Calculated properties

We ran PBE+D3(BJ) on Al2SbAs [P-4m2] (1 + 1 superlattice) and found that its polycrystalline shear wave velocity is 2.905 km s⁻¹ and its ΘD (elastic) is 325.8 K.
When InGaAl2AsP2Sb [Pm, no. 6] (1 + 1 superlattice) is calculated with PET-MAD-S 1.6 (machine-learned potential), the polycrystalline shear wave velocity is 2.822 km s⁻¹ and the ΘD (elastic) is 322.3 K.
We ran PBE+D3(BJ) on Cs2Na2TeS [P4mm] (1 + 1 superlattice) and found that its polycrystalline shear wave velocity is 1.596 km s⁻¹ and its ΘD (elastic) is 163.4 K.
When Ba2Ag2BiAs [P-6m2, no. 187] (1 + 1 superlattice) is calculated with GGA-PBE, the polycrystalline shear wave velocity is 1.843 km s⁻¹ and the ΘD (elastic) is 191.7 K.
When InGaPAs [Pmm2, no. 25] (1 + 1 superlattice) is calculated with PBEsol+D3(BJ), the polycrystalline shear wave velocity is 2.704 km s⁻¹ and the ΘD (elastic) is 311.9 K.
We ran PET-MAD-S 1.6 (machine-learned potential) on GaAlSbAs [Cm, no. 8] (2 + 2 superlattice) and found that its polycrystalline shear wave velocity is 2.698 km s⁻¹ and its ΘD (elastic) is 301.5 K.
We ran PET-MAD-S 1.6 (machine-learned potential) on GaAlSb2 [Cm] and found that its polycrystalline shear wave velocity is 2.358 km s⁻¹ and its ΘD (elastic) is 253.6 K.
We ran GFN1-xTB (tight binding) on In3Ga3P5As [Cm, no. 8] (1 + 1 superlattice) and found that its polycrystalline shear wave velocity is 2.556 km s⁻¹ and its ΘD (elastic) is 294.4 K.